Ti3Ir2Zn (space group P4/mmm), iridium-193 Mössbauer spectra | r²SCAN | Ir isomer shift δ (vs. Ir metal) 1.62 mm/s
Sc3Rh4Si4 (space group Immm) | r²SCAN | interband imaginary permittivity ε″ at 0.5 eV 33 | interband imaginary permittivity ε″ at 0.75 eV 33 | interband imaginary permittivity ε″ at 1 eV 29 | interband imaginary permittivity ε″ at 1.25 eV 30 | interband imaginary permittivity ε″ at 1.5 eV 24 | interband imaginary permittivity ε″ at 2 eV 20
Ca2NiSn6 (space group Amm2) | r²SCAN | Ca-3d N(EF) per eV per Ca atom 0.34 | Ni-3d N(EF) per eV per Ni atom 0.44 | Sn-5s N(EF) per eV per Sn atom 0.037 | Sn-5p N(EF) per eV per Sn atom 0.37
W2NiPt8 (space group C2/m) | r²SCAN | avg. Bader vol. (W) 12.6 Å³ | avg. Bader vol. (Ni) 10.5 Å³ | avg. Bader vol. (Pt) 16.1 Å³
V4CP2 (space group P-62m) | r²SCAN | Bader partial charge averaged over V sites 1.18 e | Bader partial charge averaged over C sites -1.82 e | Bader partial charge averaged over P sites -1.44 e
Sc3PdAl12 (space group P4/mmm) | r²SCAN | reflectivity at 450 nm 61 % | reflectivity at 550 nm 63 % | reflectivity at 633 nm 64 % | reflectivity at 650 nm 64 %
Ti4Pd4Au (space group I4/mmm) | r²SCAN | size of the spin moment per titanium atom with spin-orbit interaction included 0.38 Bohr magnetons | total ms (with SOC) 2.19 μB per formula unit
NbFePd4 (space group Cmmm) | r²SCAN | magnetic moment per atom 0.4 Bohr magnetons per atom
Sc3SiSe2 (space group Immm) | r²SCAN | avg. Bader vol. (Sc) 11.4 Å³ | avg. Bader vol. (Si) 30.3 Å³ | avg. Bader vol. (Se) 29.2 Å³
KMgVCl6 (space group C2/c) | r2SCAN+U+rVV10 | E_f -1.9 eV per atom
Sr2CaPt4Zn3 (space group P-4m2) | r²SCAN | Bader partial charge averaged over Sr sites 1.43 e | Bader partial charge averaged over Ca sites 1.30 e | Bader partial charge averaged over Pt sites -1.20 e | Bader partial charge averaged over Zn sites 0.21 e
ZrIrPdSn (space group F-43m) | r²SCAN | plasma energy ħω_p 4.21 eV | rms Fermi velocity ⟨v_F²⟩^(1/2) 4.41 ×10⁵ m/s | resistivity–mean free path product (ρλ) 12.8 ×10⁻¹⁶ Ω m²
La4GdSe5 (space group R-3m), gadolinium-155 Mössbauer spectra | r2SCAN+rVV10 | δ(Gd) relative to the SmPd3 source 0.72 mm/s | Gd quadrupole interaction eQV_zz 0.62 mm/s | Gd-site Vzz 1.40 ×10²¹ V/m² | EFG asymmetry (Gd) 0.40
MgPd3Au3 (space group P6_3/m) | r²SCAN | plasma energy ħω_p 4.65 eV | rms Fermi velocity ⟨v_F²⟩^(1/2) 6.19 ×10⁵ m/s | resistivity–mean free path product (ρλ) 16.5 ×10⁻¹⁶ Ω m² | minimum plasma energy ħω_p 3.88 eV | maximum Drude plasma frequency 5.90 eV | resistivity–mean free path product along the best axis 11.9 ×10⁻¹⁶ Ω m²
BaVOF4 (space group Pca2_1) | r2SCAN+U | n(F 2p) per atom summed over filled states 5.7 | occupied F 2p band center relative to the valence band maximum -3.96 eV
C8H7N9O8 (space group P-1) | r2SCAN+rVV10 | cell volume per atom 10 A^3/atom